a-In-Ga-O (cation ratio In:Ga = 1:2), O atom (bonded to 2 Ga; 3.26 Å from the defect) at an O vacancy holding two H (charge +2; as one H on metal and a hydroxyl; the missing O was bonded to 3 Ga; nearest metals Ga at 1.8 Å, Ga at 2.3 Å, Ga at 2.7 Å, Ga at 3.0 Å and Ga at 3.0 Å)
functional: r²SCAN
remark: not checked against measurements; a learned potential made the glass; without the cell's charged background, about 0.2 eV higher per unit of positive charge; with the core hole its sign may differ
O 1s binding energy shift in the initial-state approximation, relative to the O mean in the pristine film: -0.89 eV
O 1s binding energy shift without final-state effects, relative to the same atom in the absence of the defect: -0.07 eV

amorphous InGaZnO_x (In/Ga/Zn molar ratio 3/2/1), O atom (neighbours Ga at 1.88 Å (which has 4 O), Ga at 2.01 Å (5 O), In at 2.13 Å (5 O), In at 2.48 Å (5 O); 3.34 Å from the defect) at an O vacancy holding one H (charge +1; as H on metal; the missing O was bonded to 1 In, 1 Ga and 2 Zn; nearest metals In at 2.0 Å, Zn at 2.1 Å, Zn at 2.3 Å, Ga at 2.5 Å and In at 3.6 Å)
functional: r²SCAN
remark: not checked against measurements; a learned potential made the glass; includes a lasting rearrangement of the glass; without the cell's charged background, about 0.2 eV higher per unit of positive charge; with the core hole its sign may differ
O 1s binding energy shift in the initial-state approximation, relative to the O mean in the pristine film: 0.99 eV
O 1s binding energy shift without final-state effects, relative to the same atom in the absence of the defect: -0.37 eV

amorphous In-Ga oxide (In:Ga = 2:1), O atom (bonded to 2 In and 1 Ga; 3.00 Å from the defect) at interstitial H (charge -1; as H on metal; nearest metals Ga at 1.6 Å, In at 2.5 Å, In at 2.8 Å, In at 3.0 Å and Ga at 3.2 Å)
functional: r²SCAN
remark: not checked against measurements; a learned potential made the glass; usually not the lowest form at this charge; without the cell's charged background, about 0.2 eV higher per unit of positive charge; with the core hole its sign may differ
O 1s binding energy shift in the initial-state approximation, relative to the O mean in the pristine film: -0.14 eV
O 1s binding energy shift without final-state effects, relative to the same atom in the absence of the defect: 0.07 eV

a-In-Zn-O (cation ratio In:Zn = 1:3), O atom (bonded to 2 In and 2 Zn; 2.78 Å from the defect) at an O vacancy holding two H (charge 0; as two H on metals; the missing O was bonded to 1 In and 3 Zn; nearest metals In at 2.0 Å, Zn at 2.1 Å, Zn at 2.1 Å, Zn at 2.3 Å and In at 3.3 Å)
functional: r²SCAN
remark: not checked against measurements; a learned potential made the glass; with the core hole its sign may differ
O 1s binding energy shift in the initial-state approximation, relative to the O mean in the pristine film: 0.25 eV
O 1s binding energy shift without final-state effects, relative to the same atom in the absence of the defect: 0.09 eV

a-Ga-Zn-O (cation ratio Ga:Zn = 2:1), O atom (of a hydroxyl; neighbours Ga at 1.92 Å (which has 4 O), Zn at 2.05 Å (3 O), Zn at 2.28 Å (5 O); H at 1.008 Å; 1.01 Å from the defect) at interstitial H (charge -1; as a hydroxyl; nearest metals Ga at 2.3 Å, Zn at 2.4 Å, Ga at 2.5 Å, Ga at 2.5 Å and Zn at 2.7 Å)
functional: r²SCAN
remark: not checked against measurements; a learned potential made the glass; metals trap two of the electrons; includes a lasting rearrangement of the glass; without the cell's charged background, about 0.2 eV higher per unit of positive charge; with the core hole its sign may differ
O 1s binding energy shift in the initial-state approximation, relative to the O mean in the pristine film: 0.56 eV
O 1s binding energy shift without final-state effects, relative to the same atom in the absence of the defect: 1.94 eV

a-Ga-Zn-O (cation ratio Ga:Zn = 5:1), O atom (neighbours Ga at 1.82 Å (which has 4 O), Ga at 1.86 Å (3 O), Zn at 1.95 Å (3 O); 2.93 Å from the defect) at an O vacancy (charge 0; the missing O was bonded to 3 Ga; nearest metals Ga at 1.4 Å, Ga at 1.6 Å, Ga at 2.6 Å, Ga at 3.3 Å and Ga at 3.3 Å)
functional: r²SCAN
remark: not checked against measurements; a learned potential made the glass; includes a lasting rearrangement of the glass; with the core hole its sign may differ
O 1s binding energy shift in the initial-state approximation, relative to the O mean in the pristine film: -0.21 eV
O 1s binding energy shift without final-state effects, relative to the same atom in the absence of the defect: -0.41 eV

a-In-Zn-O (cation ratio In:Zn = 1:2), O atom (bonded to 2 In and 2 Zn; 3.65 Å from the defect) at interstitial H (charge -1; as a hydroxyl; nearest metals Zn at 2.4 Å, Zn at 2.5 Å, In at 2.9 Å, Zn at 3.0 Å and In at 3.1 Å)
functional: r²SCAN
remark: not checked against measurements; a learned potential made the glass; it may ionize in a larger cell; metals trap two of the electrons, and in HSE06 such forms are almost never as stable as charge +1; includes a lasting rearrangement of the glass; without the cell's charged background, about 0.2 eV higher per unit of positive charge; with the core hole its sign may differ
O 1s binding energy shift in the initial-state approximation, relative to the O mean in the pristine film: -0.43 eV
O 1s binding energy shift without final-state effects, relative to the same atom in the absence of the defect: -0.40 eV

amorphous form of InGaZnO$_{4}$, O atom (bonded to 2 In, 1 Ga and 1 Zn; 3.23 Å from the defect) at an O vacancy holding one H (charge -1; as H on metal; the missing O was bonded to 1 Ga and 3 Zn; nearest metals Zn at 1.6 Å, Zn at 1.8 Å, Ga at 1.9 Å, Zn at 2.0 Å and In at 3.4 Å)
functional: r²SCAN
remark: not checked against measurements; a learned potential made the glass; metals trap two of the electrons, and in HSE06 such forms are almost never as stable as charge +1; without the cell's charged background, about 0.2 eV higher per unit of positive charge; with the core hole its sign may differ
O 1s binding energy shift in the initial-state approximation, relative to the O mean in the pristine film: 0.09 eV
O 1s binding energy shift without final-state effects, relative to the same atom in the absence of the defect: -0.28 eV

amorphous InGaZnO_x (In/Ga/Zn molar ratio 3/1/1), O atom (bonded to 3 In and 1 Ga; 3.28 Å from the defect) at interstitial H (charge -1; as H on metal; nearest metals In at 1.9 Å, In at 2.0 Å, Zn at 2.7 Å, Ga at 2.9 Å and In at 3.4 Å)
functional: r²SCAN
remark: not checked against measurements; a learned potential made the glass; usually not the lowest form at this charge; without the cell's charged background, about 0.2 eV higher per unit of positive charge; with the core hole its sign may differ
O 1s binding energy shift in the initial-state approximation, relative to the O mean in the pristine film: 0.18 eV
O 1s binding energy shift without final-state effects, relative to the same atom in the absence of the defect: -0.03 eV

amorphous InGaZnO_x (In/Ga/Zn molar ratio 5/1/6), O atom (bonded to 3 In and 1 Zn; 3.25 Å from the defect) at an O vacancy (charge 0; the missing O was bonded to 4 Zn; nearest metals Zn at 1.6 Å, Zn at 1.6 Å, Zn at 1.7 Å, Zn at 2.1 Å and Ga at 3.5 Å)
functional: r²SCAN
remark: not checked against measurements; a learned potential made the glass; with the core hole its sign may differ
O 1s binding energy shift in the initial-state approximation, relative to the O mean in the pristine film: -0.13 eV
O 1s binding energy shift without final-state effects, relative to the same atom in the absence of the defect: -0.28 eV

amorphous InGaZnO_x (In/Ga/Zn molar ratio 1/4/1), O atom (bonded to 1 In, 1 Ga and 1 Zn; 3.64 Å from the defect) at interstitial H (charge +1; as a hydroxyl; nearest metals Ga at 2.4 Å, Ga at 2.4 Å, Zn at 2.4 Å, Ga at 2.8 Å and Zn at 3.1 Å)
functional: r²SCAN
remark: not checked against measurements; a learned potential made the glass; without the cell's charged background, about 0.2 eV higher per unit of positive charge; with the core hole its sign may differ
O 1s binding energy shift in the initial-state approximation, relative to the O mean in the pristine film: 0.17 eV
O 1s binding energy shift without final-state effects, relative to the same atom in the absence of the defect: 0.19 eV

amorphous InGaZnO_x (In/Ga/Zn molar ratio 4/1/1), O atom (bonded to 3 In and 2 Zn; 2.94 Å from the defect) at interstitial H (charge -1; as H on metal; nearest metals Zn at 1.7 Å, In at 1.9 Å, In at 3.1 Å, Zn at 3.2 Å and In at 3.2 Å)
functional: r²SCAN
remark: not checked against measurements; a learned potential made the glass; usually not the lowest form at this charge; without the cell's charged background, about 0.2 eV higher per unit of positive charge; with the core hole its sign may differ
O 1s binding energy shift in the initial-state approximation, relative to the O mean in the pristine film: -0.37 eV
O 1s binding energy shift without final-state effects, relative to the same atom in the absence of the defect: 0.10 eV